Calculated properties

## Cu2Ga6As3PTe4 (Fmm2)
HSE results
mixing enthalpy with respect to P4̄m2 CuGa₃As₂Te₂ and P4̄m2 CuGa₃P₂Te₂: 0.892 meV atom⁻¹

## Cu₂Ga₆AsP₃Te₄ (#42)
HSE results
mixing enthalpy with respect to P4̄m2 CuGa₃As₂Te₂ and P4̄m2 CuGa₃P₂Te₂: 0.909 meV atom⁻¹